Simulation summary

B2GP-PLYP-D3(BJ)//ωB97X-D3(BJ) gives gaseous HfEt(NMe2)2 (name: bis(dimethylamido)(ethyl)hafnium) (remark: not checked against measurements; more diffuse functions might bind the anion more) an adiabatic EA of 0.30 eV and a vertical detachment energy of the anion of 0.31 eV.
PBE0-D3(BJ)//ωB97X-D3(BJ) gives gaseous NiPr2 (name: diisopropylaminyl radical) (remark: this method's mean absolute error is over its lab check's limit) an adiabatic EA of 0.63 eV.
PBE0-D3(BJ)//ωB97X-D3(BJ) predicts that gaseous IrBr (name: iridium monobromide) (remark: not checked against measurements; includes a large, rough spin-orbit shift; a ground state's spin is unsure) has an adiabatic EA of 1.92 eV and a vertical detachment energy of the anion of 2.10 eV.
ωB97M-V//ωB97X-D3(BJ) gives gaseous C2F5CH2OH (name: 2,2,3,3,3-pentafluoro-1-propanol) (remark: not checked against measurements) an EA_ad (anion is a loosely bound fragment complex) of 0.22 eV.
PBE0-D3(BJ)//ωB97X-D3(BJ) gives gaseous MoO2Cl (name: chlorodioxomolybdenum) (remark: not checked against measurements; a ground state's spin is unsure) an adiabatic EA of 2.48 eV and a vertical detachment energy of the anion of 2.87 eV.
ωB97M-V//ωB97X-D3(BJ) predicts that gaseous TiF3(AsH3) (name: (arsine)trifluorotitanium) (remark: not checked against measurements) has an adiabatic EA of 0.87 eV.
CCSD(T)//ωB97X-D3(BJ) gives gaseous MnBr(CO)2 (name: bromodicarbonylmanganese) (remark: not checked against measurements; a ground state's spin is unsure) an adiabatic EA of 1.78 eV and a vertical detachment energy of the anion of 2.19 eV.
B2GP-PLYP-D3(BJ)//ωB97X-D3(BJ) gives gaseous SbH(NHMe)2 (name: hydridobis(methylamido)antimony) (remark: not checked against measurements; the ion is at best metastable) an adiabatic EA of -0.29 eV and a vertical detachment energy of the anion of 0.84 eV.
ωB97M-V//ωB97X-D3(BJ) predicts that gaseous InMe (name: methylindium) (remark: not checked against measurements; more diffuse functions might bind the anion more) has an adiabatic EA of 0.10 eV and a vertical detachment energy of the anion of 0.09 eV.
PBE0-D3(BJ)//ωB97X-D3(BJ) predicts that gaseous SiH3(OCH2CF3) (name: (2,2,2-trifluoroethoxy)silane) (remark: not checked against measurements; the ion is at best metastable) has an adiabatic EA of -0.52 eV and a vertical detachment energy of the anion of 1.26 eV.
PBE0-D3(BJ)//ωB97X-D3(BJ) gives gaseous SiH(NMe2) (name: (dimethylamido)hydridosilicon) (remark: not checked against measurements; more diffuse functions might bind the anion more; the ion is at best metastable) an adiabatic EA of 0.19 eV and a vertical detachment energy of the anion of 0.34 eV.
ωB97M-V//ωB97X-D3(BJ) predicts that gaseous TaCl4(PMe3) (name: tetrachloro(trimethylphosphine)tantalum) (remark: not checked against measurements) has an adiabatic EA of 1.80 eV.
PBE0-D3(BJ)//ωB97X-D3(BJ) predicts that gaseous W(OMe)2 (name: dimethoxotungsten) (remark: not checked against measurements; a ground state's spin is unsure; the ion is at best metastable) has an adiabatic EA of 0.07 eV.
CCSD(T)//ωB97X-D3(BJ) predicts that gaseous CrH (name: chromium monohydride) (remark: not checked against measurements; a ground state's spin is unsure) has an adiabatic EA of 0.49 eV and a vertical detachment energy of the anion of 0.52 eV.
r2SCAN-D4//ωB97X-D3(BJ) predicts that gaseous Co(CO)2(NO)(NH3) (name: amminedicarbonyl(nitrosyl)cobalt) (remark: not checked against measurements; the ion is at best metastable) has an adiabatic EA of 0.61 eV and a vertical detachment energy of the anion of 1.30 eV.
PBE0-D3(BJ)//ωB97X-D3(BJ) predicts that gaseous VI4 (name: vanadium tetraiodide) (remark: not checked against measurements) has an adiabatic EA of 4.10 eV.